Computed values

RbO4Br (space group Pnma), neutral O vacancy (site 1 of 3), 48-atom cell by HSE06 hybrid DFT -> theoretical largest eigenvalue gap in the neighborhood of the Fermi level 5.077 eV, theoretical gap between the highest occupied and lowest unoccupied levels 5.077 eV
Al₂WO₆ (space group P-31m) by revTPSS -> theoretical energy band gap 2.4 eV
lacunar spinel V4GeSe8 (space group F-43m), (001) surface, 10.0 Å film by HISS (remark: doubtful: this k-mesh is coarse for a metal) -> work function φ 5.8 eV
U₂SiGeO₇N (space group P1), close pair by r2SCAN meta-GGA -> M_tot per cell 5.999 μ_B, highest spin magnetic moment among all atomic sites 1.745 μ_B